DFT results

[PBE+D3(BJ)] InSbSTe2 [R3m, No. 160]: atomic volume = 27.6 Å³/atom
[PBE0] ScGe2NbO8 [I-4], neutral Ge vacancy (site 1 of 2), 24-atom cell: calculated energy gap between occupied and unoccupied states = 2.775 eV, net μ_spin per cell = 4 Bohr magnetons, maximum site-projected spin moment = 0.723 Bohr magnetons
[rVV10] HfZrN2 [P4/mmm, No. 123], (110) face, 9.0 Å thick layer: density of states N(E) averaged over approximately E_F ± 0.2 eV = 0.440 states/eV per atom
[LDA] nevskite (BiSe), S_Se center (site 1 of 3), substitution level 1/18 (remark: doubtful: it includes the strain energy of another functional's geometry): ΔE_sub = -0.07 eV